DFT results

PBEsol+SOC predicts that YSc2Rh3Ni6 in C2/m has an average DOS within approximately ±0.4 eV of the Fermi level of 1.129 states/eV per atom, a maximum local spin moment of 0.354 Bohr magnetons and a maximum on-site orbital magnetic moment (absolute value) of 0.025 Bohr magnetons. OFR2 predicts that Ti8CN in Fm-3m has an average DOS within approximately ±0.4 eV of the Fermi level of 1.195 states/eV per atom and a mixing energy relative to Ti4N and Ti4C in the Pm-3m structure of -4.443 meV per atom. r2SCAN meta-GGA predicts that MgPd2Ag in C2/m has an average DOS within approximately ±0.4 eV of the Fermi level of 0.278 states/eV per atom. r2SCAN meta-GGA predicts that Zr4Nb4Sn3Ge in Amm2 has an average DOS within approximately ±0.4 eV of the Fermi level of 0.559 states/eV per atom and a maximum zone-centre vibrational frequency of the computational cell of 256.7 cm^-1.